Calculated properties

Compound; System; Functional; Remark; Isotropic ¹⁷O hyperfine coupling [MHz]; Principal ¹⁷O hyperfine value (smallest in size) [MHz]; Principal ¹⁷O hyperfine value (middle in size) [MHz]; Principal ¹⁷O hyperfine value (largest in size) [MHz]
amorphous InGaZnO4 of low density (5.53 g/cm³); "O atom (neighbours Zn at 2.03 Å (which has 4 O), In at 2.12 Å (5 O), Zn at 2.15 Å (5 O), In at 2.16 Å (6 O); 4.91 Å from the defect) at an O vacancy (charge +1; the missing O was bonded to 1 Ga and 2 Zn; nearest metals Ga at 1.8 Å, Zn at 1.9 Å, Zn at 2.2 Å, Zn at 3.2 Å and Zn at 3.5 Å)"; HSE06 on r2SCAN geometries; "not checked against measurements; a learned potential made the glass; this form is never the stable one in HSE06"; -71.0; -55.0; -55.0; -103